First-principles data

| Crystal | Space group | Case | Method | Atomic volume [Å3/atom] |
|---|---|---|---|---|
| Cu5(AsO4)3 | C2/c | - | r2SCAN+U | 12 |
| ZrTiS3 | R-3 | - | DFT-LDA | 18 |
| RuSb4 | P2_1/c | - | r2SCAN+rVV10 | 25 |
| SrGa2Si4 | Cmc21 | no spin | r2SCAN meta-GGA | 21 |
| (P2Cl2)(AsCl3)4 | P-1 | - | rev-vdW-DF2 | 31 |
| AgO2 | P4_2/mnm | - | r2SCAN meta-GGA | 12 |
| CaTi3N4 | R-3m | - | DFT (PBEsol) | 10 |
| In4Ta4O3(CN2)F16 | P4mm | spin-paired calculation | HSE06 hybrid DFT | 21 |